[r2SCAN with HSE06 band edges] PtAs2 (space group #205), hydrogen at an interstitial site, optimal growth conditions for forming the defect: formation energy ΔEf with the Fermi level at the center of the bandgap = 1.94 eV
[r2SCAN+rVV10 with HSE06 band edges] Ba2SeS (space group R-3m), F on S's site, in the growth that favours it most (remark: further charges may be stable): formation energy ΔEf with the Fermi level at the center of the bandgap = -0.41 eV
[r2SCAN+rVV10 with HSE06 band edges] HgGa4Sb4Te (space group R3m), Sb vacancy, site 3a at 0 0 0.05, in the growth that favours it most (remark: further charges may be stable): formation energy ΔEf with the Fermi level at the center of the bandgap = 1.56 eV
[r2SCAN with HSE06 band edges] bixbyite La2O3, fluorine substitutional on oxygen, optimal growth conditions for forming the defect (remark: further charges may be stable): formation energy ΔEf with the Fermi level at the center of the bandgap = -1.44 eV